Simulation summary

With LDA, we obtain for intermetallic Cu3Li (Pm-3m) a bulk modulus of 137 GPa.
Calculations on Rb2NaCoH6 (rubidium sodium cobalt hydride) (P-3m1) (shear strain of +2.4% between the [0001] and [1-100] directions) with DD-r²SCANH yield an onset of strong absorption (10 per μm) of 8.307 eV, a reflectance at 589 nm of 4.455 %, a refractive index at 589 nm of 1.535, an extinction coefficient at 589 nm of 0.000, a refractive index at 193 nm of 1.742 and an extinction coefficient at 193 nm of 0.000.
With CHGNet 0.3.0 (machine-learned potential), we obtain for rhombohedral barium bismuthate (R-3) (-1% [0001] uniaxial strain) an energy relative to the unstrained cell of 0.415 meV/atom and a uniaxial stress, positive in tension of -0.791 GPa.
Calculations on Ag2CuInS4 (silver copper indium sulfide) (Fmm2) with PBEsol yield a density of states within about 0.4 eV of the Fermi level of 0.596 states/eV per atom and an energy relative to the I-4 order of -1.080 meV/atom.
Calculations on Ti4InAs3 (titanium indium arsenide) (P6_3/mmc) with HSE06 yield a density of states within about 0.4 eV of the Fermi level of 0.459 states/eV per atom.
With HSE06, we obtain for intermetallic Y4Rh3Pt (P4/mmm) (ε_biax = +3% in the (110) plane) a calculated band gap of 0.00 eV.
With r2SCAN, we obtain for PdAg2F5 (palladium silver fluoride) (C2/m) a density of states within about 0.2 eV of the Fermi level of 0.096 states/eV per atom.
With SevenNet-l3i5 (machine-learned potential), we obtain for intermetallic Nb2Mo5 (I4/mmm) (remark: without LO-TO splitting) a highest zone-center phonon frequency of 198 cm⁻¹.
With HSE06, we obtain for Al6As3InSb4 (R3m) a calculated band gap of 0.57 eV.
With HSE06, we obtain for Ru2PtNiAl4 (P4mm) a lowest optical phonon at the zone centre (negative if imaginary) of 75.84 cm⁻¹.
With PBEsol, we obtain for intermetallic Ta3Cu2 (I4/mmm) a lowest optical phonon at the zone centre (negative if imaginary) of 98.48 cm⁻¹.
Calculations on C8H12O4 (P-1) with PET-OMAD-S+D3(BJ) (machine-learned potential) yield a shear modulus (Hill average) of 10.79 GPa, a Young's modulus (Hill average) of 26.78 GPa and a Poisson's ratio (Hill average) of 0.241.
Calculations on MgTa2S4 (magnesium tantalum sulfide) (Imm2) with SevenNet-0 (machine-learned potential) yield a lowest optical phonon at the zone centre (negative if imaginary) of 73.64 cm⁻¹.
Calculations on Hg2SSe3Zn2 (P3m1) (ε_biax = +0.8% in the (0001) plane) with HSE06 yield a calculated smallest direct gap of 0.806 eV, an energy relative to the unstrained cell of 0.891 meV/atom and a mean in-plane stress, positive in tension of 0.798 GPa.
With PBEsol, we obtain for AlAs4Ga4N (R3m) a calculated band gap of 0.00 eV.
Calculations on C2H6N4Se2 (P21/c) (at 4.5 GPa) with HSE06+D3 yield a longest distance from H to its first shell of neighbours of 1.034 Å and a change in volume of -16.24 %.
With r2SCAN, we obtain for Ti2Ir5Mn (Amm2) a density of 16.03 g/cm³, a mean distance to the nearest neighbour of 2.681 Å, a lattice constant a of 4.412 Å, a lattice constant b of 5.569 Å, a lattice constant c of 9.377 Å and a mean distance from the Ti site to its 12 nearest neighbours of 2.738 Å.
Calculations on RbMnSb (rubidium manganese antimonide) (P4/nmm) with rev-vdW-DF2 yield a net magnetic moment of 0.00 μB per atom.
Calculations on 3R-MoS2 (R3m) (+6.75% shear strain between [11-20] and [0001]) with HSE06+D3 (remark: doubtful) yield a mean electron effective mass of 0.60 electron masses. Experimentally, MoS2 (P63/mmc) has an electron mass of 0.85 m_e (approximate, electron-doped surface layer, density of order 1e13 cm-2, ARPES).
Calculations on Nb4In3 (I4/mmm) with PET-OMat-S (machine-learned potential) yield a bulk modulus of 110 GPa.
Calculations on Ni3Se4 (C2/m) (on the lattice of Pd3Se4) with SG4 yield a density of states within about 0.2 eV of the Fermi level of 0.723 states/eV per atom.
With PBEsol+D3, we obtain for C6H28N6S6Ge2 (P-1) (remark: doubtful: it includes the strain energy of another functional's geometry) a formation energy of -0.36 eV per atom.
With GLLB-SC, we obtain for AlInS2Te2Zn (C2) (remark: doubtful) a hole mass (harmonic mean over directions) of 0.398 m_e.
Calculations on C14N2H6SeS (P1) with rVV10 yield a formation energy of 0.01 eV per atom.